Computed values

tetragonal Se4V5 in I4/m by DFT-LDA -> average DOS within approximately ±0.4 eV of the Fermi level 0.785 states/eV per atom
orthorhombic CrNi5Rh2 in Pbam by BEEF-vdW -> average DOS within approximately ±0.4 eV of the Fermi level 1.522 states/eV per atom
RuIr3 in P63/mmc by r2SCAN meta-GGA -> average DOS within approximately ±0.4 eV of the Fermi level 1.070 states/eV per atom
triclinic Au7Ga4Y3 in P-1, neutral Y monovacancy (site 1 of 2), 28-atom supercell by HISS -> average DOS within approximately ±0.4 eV of the Fermi level 0.363 states/eV per atom
L12 Ir3Ta in Pm-3m by revTPSS -> average DOS within approximately ±0.4 eV of the Fermi level 0.385 states/eV per atom
tetragonal Ga2Rh2Sr in I4/mmm, neutral N interstitial defect, 25-atom supercell by HSE06 hybrid DFT -> average DOS within approximately ±0.4 eV of the Fermi level 0.168 states/eV per atom
triclinic Ga3Zn7 in P-1, neutral Ga-on-Zn antisite (site 3 of 4), 30-atom supercell by r2SCAN meta-GGA -> average DOS within approximately ±0.4 eV of the Fermi level 0.252 states/eV per atom
rhombohedral Mo7Nb in R-3m by v2-sregTM -> average DOS within approximately ±0.4 eV of the Fermi level 0.553 states/eV per atom
orthorhombic Cu3Pd4Pt in Pmma, neutral Cu-on-Pt antisite, 32-atom supercell by HSE06 hybrid DFT -> average DOS within approximately ±0.4 eV of the Fermi level 0.422 states/eV per atom
NbVMo8Si6 in C2, neutral Si vacancy (next to 8 Mo, 1 Nb and 1 V), 32-atom cell by r2SCAN+SOC -> average DOS within approximately ±0.4 eV of the Fermi level 0.622 states/eV per atom
tetragonal Pd5SSc in P4/mmm, neutral S monovacancy, 28-atom supercell by MS-B86bl -> average DOS within approximately ±0.4 eV of the Fermi level 0.368 states/eV per atom
tetragonal Al8CoHf2 in P4/mmm by DFT (PBEsol) -> average DOS within approximately ±0.4 eV of the Fermi level 0.383 states/eV per atom
monoclinic Al6Co2Ni3Ru in P2/m by AM05 -> average DOS within approximately ±0.4 eV of the Fermi level 0.441 states/eV per atom, spin polarization ratio near the Fermi energy 2.46 %, maximum local spin moment 0.212 Bohr magnetons
orthorhombic Co4Ga3Mn in Pmmm by optPBE-vdW -> average DOS within approximately ±0.4 eV of the Fermi level 0.621 states/eV per atom, spin polarization ratio near the Fermi energy 26.94 %, maximum local spin moment 3.065 Bohr magnetons
cubic CuHfInPd in F-43m, substitutional Ni on the Pd site, 1 of 8 replaced by HISS -> average DOS within approximately ±0.4 eV of the Fermi level 0.273 states/eV per atom
trigonal CN4NbTa4 in P3m1, neutral Ta monovacancy (site 2 of 4), 40-atom supercell by HSE06 hybrid DFT -> average DOS within approximately ±0.4 eV of the Fermi level 0.264 states/eV per atom